Computed values

crystal, symmetry, method, result
Rb2Zn3O4, #15, "an optimally tuned hybrid (PBE-based, with a spin-orbit correction)", computed difference between the minimum direct gap and the fundamental gap with the optimally tuned hybrid functional 0.00 eV
CdAlSbTe, #160, "an optimally tuned hybrid (PBE-based, with a spin-orbit correction)", computed difference between the minimum direct gap and the fundamental gap with the optimally tuned hybrid functional 0.00 eV
orthorhombic MgSiN2, Pna21, an optimally tuned hybrid (PBE-based), computed difference between the minimum direct gap and the fundamental gap with the optimally tuned hybrid functional 0.46 eV; optimally tuned short-range exact-exchange fraction 28.6 %; position variance ⟨r²⟩ − ⟨r⟩² of the tuning Wannier function 1.31 Å²
wurtz-stannite Cu2CdSiSe4, -, "an optimally tuned hybrid (PBE-based, with a spin-orbit correction)", computed difference between the minimum direct gap and the fundamental gap with the optimally tuned hybrid functional 0.00 eV
AgCdAlTe3, #21, "an optimally tuned hybrid (PBE-based, with a spin-orbit correction)", computed difference between the minimum direct gap and the fundamental gap with the optimally tuned hybrid functional 0.00 eV
Sr(SeH)I, #186, "an optimally tuned hybrid (PBE-based, with a spin-orbit correction)", computed difference between the minimum direct gap and the fundamental gap with the optimally tuned hybrid functional 0.02 eV
Al2SiS, #122, an optimally tuned hybrid (PBE-based), computed difference between the minimum direct gap and the fundamental gap with the optimally tuned hybrid functional 0.40 eV; optimally tuned short-range exact-exchange fraction 23.4 %; position variance ⟨r²⟩ − ⟨r⟩² of the tuning Wannier function 8.14 Å²
ZrGeO4, I41/a, "an optimally tuned hybrid (PBE-based, with a spin-orbit correction)", computed difference between the minimum direct gap and the fundamental gap with the optimally tuned hybrid functional 0.16 eV
wurtzite-stannite Cu2CdGeS4, #31, "an optimally tuned hybrid (PBE-based, with a spin-orbit correction)", computed difference between the minimum direct gap and the fundamental gap with the optimally tuned hybrid functional 0.00 eV
CuAu-ordered CuInS2, #115, "an optimally tuned hybrid (PBE-based, with a spin-orbit correction)", computed difference between the minimum direct gap and the fundamental gap with the optimally tuned hybrid functional 0.00 eV
wurtz-stannite Li2CdSnS4, -, "an optimally tuned hybrid (PBE-based, with a spin-orbit correction)", computed difference between the minimum direct gap and the fundamental gap with the optimally tuned hybrid functional 0.00 eV
Cs2GeTe4, #62, "an optimally tuned hybrid (PBE-based, with a spin-orbit correction)", computed difference between the minimum direct gap and the fundamental gap with the optimally tuned hybrid functional 0.04 eV
BaGaF5, P212121, "an optimally tuned hybrid (PBE-based, with a spin-orbit correction)", computed difference between the minimum direct gap and the fundamental gap with the optimally tuned hybrid functional 0.00 eV
Ca3TeSe2, #71, "an optimally tuned hybrid (PBE-based, with a spin-orbit correction)", computed difference between the minimum direct gap and the fundamental gap with the optimally tuned hybrid functional 0.56 eV
Ca3Sc4O9, #155, an optimally tuned hybrid (PBE-based), computed difference between the minimum direct gap and the fundamental gap with the optimally tuned hybrid functional 0.00 eV; optimally tuned short-range exact-exchange fraction 26.4 %; position variance ⟨r²⟩ − ⟨r⟩² of the tuning Wannier function 1.13 Å²
rosiaite (PbSb2O6), -, "an optimally tuned hybrid (PBE-based, with a spin-orbit correction)", computed difference between the minimum direct gap and the fundamental gap with the optimally tuned hybrid functional 0.40 eV
AsSe2, C2, "an optimally tuned hybrid (PBE-based, with a spin-orbit correction)", computed difference between the minimum direct gap and the fundamental gap with the optimally tuned hybrid functional 0.23 eV
ordered CdTe0.25Se0.75, #25, "an optimally tuned hybrid (PBE-based, with a spin-orbit correction)", computed difference between the minimum direct gap and the fundamental gap with the optimally tuned hybrid functional 0.00 eV
ZnHfN2, #156, "an optimally tuned hybrid (PBE-based, with a spin-orbit correction)", computed difference between the minimum direct gap and the fundamental gap with the optimally tuned hybrid functional 0.32 eV
MgGeO3 ilmenite, -, "an optimally tuned hybrid (PBE-based, with a spin-orbit correction)", computed difference between the minimum direct gap and the fundamental gap with the optimally tuned hybrid functional 0.12 eV
Be2Si2As3P, C2, "an optimally tuned hybrid (PBE-based, with a spin-orbit correction)", computed difference between the minimum direct gap and the fundamental gap with the optimally tuned hybrid functional 0.08 eV
TlCaPO4·6H2O, #31, "an optimally tuned hybrid (PBE-based, with a spin-orbit correction)", computed difference between the minimum direct gap and the fundamental gap with the optimally tuned hybrid functional 0.09 eV
ordered AgIn0.5Ga0.5Te2, #82, "an optimally tuned hybrid (PBE-based, with a spin-orbit correction)", computed difference between the minimum direct gap and the fundamental gap with the optimally tuned hybrid functional 0.00 eV
In2Ga3As3S3, #25, "an optimally tuned hybrid (PBE-based, with a spin-orbit correction)", computed difference between the minimum direct gap and the fundamental gap with the optimally tuned hybrid functional 0.00 eV
MgAl2SiN4, #121, an optimally tuned hybrid (PBE-based), computed difference between the minimum direct gap and the fundamental gap with the optimally tuned hybrid functional 0.20 eV; optimally tuned short-range exact-exchange fraction 28.2 %; position variance ⟨r²⟩ − ⟨r⟩² of the tuning Wannier function 1.31 Å²
Li2SiO3, #36, an optimally tuned hybrid (PBE-based), computed difference between the minimum direct gap and the fundamental gap with the optimally tuned hybrid functional 0.34 eV; optimally tuned short-range exact-exchange fraction 38.1 %; position variance ⟨r²⟩ − ⟨r⟩² of the tuning Wannier function 1.08 Å²
CdSiP2 chalcopyrite, -, "an optimally tuned hybrid (PBE-based, with a spin-orbit correction)", computed difference between the minimum direct gap and the fundamental gap with the optimally tuned hybrid functional 0.00 eV
ZnGeAsP, I212121, "an optimally tuned hybrid (PBE-based, with a spin-orbit correction)", computed difference between the minimum direct gap and the fundamental gap with the optimally tuned hybrid functional 0.04 eV
KScO2, #166, an optimally tuned hybrid (PBE-based), computed difference between the minimum direct gap and the fundamental gap with the optimally tuned hybrid functional 0.55 eV; optimally tuned short-range exact-exchange fraction 26.6 %; position variance ⟨r²⟩ − ⟨r⟩² of the tuning Wannier function 1.16 Å²
HfPtSn, F-43m, "an optimally tuned hybrid (PBE-based, with a spin-orbit correction)", computed difference between the minimum direct gap and the fundamental gap with the optimally tuned hybrid functional 1.24 eV
La2O2Te, #164, "an optimally tuned hybrid (PBE-based, with a spin-orbit correction)", computed difference between the minimum direct gap and the fundamental gap with the optimally tuned hybrid functional 0.14 eV
Cd2Si2As3P, C2, "an optimally tuned hybrid (PBE-based, with a spin-orbit correction)", computed difference between the minimum direct gap and the fundamental gap with the optimally tuned hybrid functional 0.00 eV